Calculated properties

1. trigonal Nb2C (P-3m1): DFT-r2SCAN (remark: −2.83 eV on another face) Ead of O using r²SCAN -3.32 eV
2. tetragonal Fe8Al(110) (I4/mmm), slab: large: DFT-r2SCAN Ead of O using r²SCAN -1.22 eV, DFT-r2SCAN OH adsorption energy -1.37 eV, ΔE(O*) − ΔE(OH*) computed with r2SCAN 0.15 eV
3. rhombohedral Ni5Cu3(0001) (R-3m): DFT-r2SCAN Ead of O using r²SCAN -0.07 eV, Ead of C using r²SCAN 2.11 eV, E_ads(C) − E_ads(O) (r2SCAN) 2.186 eV
4. VNiGe (Pnma), (210) surface: DFT-r2SCAN Ead of O using r²SCAN -0.84 eV, Ead of C using r²SCAN 2.29 eV, E_ads(C) − E_ads(O) (r2SCAN) 3.122 eV
5. CuSn2Sb3 (Cc): DFT-r2SCAN Ead of O using r²SCAN 0.354 eV, DFT-r2SCAN OOH adsorption energy 3.19 eV, ΔE(O*) − ΔE(OOH*) computed with r2SCAN -2.84 eV
6. orthorhombic Mn2Ir(131) (Cmcm): DFT-r2SCAN Ead of O using r²SCAN -1.24 eV, DFT-r2SCAN CO adsorption energy -2.14 eV, ΔE(O*) − ΔE(CO*) computed with r2SCAN 0.90 eV
7. Ni3Si4 (C2/m), slab: large: DFT-r2SCAN (remark: −0.98 eV and −0.23 eV on other faces) Ead of O using r²SCAN -0.92 eV
8. tetragonal CaAl4(100) (I4/mmm), slab: large: DFT-r2SCAN Ead of O using r²SCAN -2.099 eV
9. cubic TiTaRe2(110) (Fm-3m): DFT-r2SCAN Ead of O using r²SCAN -2.265 eV
10. YTi4N5 (I4/m), (001) surface: DFT-r2SCAN Ead of O using r²SCAN -1.072 eV
11. cubic PdAsSe(100) (P213): DFT-r2SCAN Ead of O using r²SCAN 1.28 eV, DFT-r2SCAN OH adsorption energy 0.20 eV, ΔE(O*) − ΔE(OH*) computed with r2SCAN 1.08 eV
12. cubic Fe3NiSi(110) (P213), slab: large: DFT-r2SCAN Ead of O using r²SCAN -0.812 eV
13. MoB3 (R-3m), (11-23) surface: DFT-r2SCAN Ead of O using r²SCAN -1.39 eV, Ead of N using r²SCAN -0.99 eV, E_ads(N) − E_ads(O) (r2SCAN) 0.399 eV
14. orthorhombic Fe3Pt4Ga(112) (Pmmm): DFT-r2SCAN Ead of O using r²SCAN -0.20 eV, Ead of N using r²SCAN 0.10 eV, E_ads(N) − E_ads(O) (r2SCAN) 0.308 eV
15. Fe4CoAl (P4/mmm), (001) surface: DFT-r2SCAN Ead of O using r²SCAN -1.23 eV, Ead of C using r²SCAN 1.28 eV, E_ads(C) − E_ads(O) (r2SCAN) 2.503 eV
16. rhombohedral Nb4Re (R-3m): DFT-r2SCAN Ead of O using r²SCAN -2.587 eV